{"compound": "AgCl3", "space_group": "R-3m", "method": "r2SCAN meta-GGA", "volume [A^3/atom]": 26}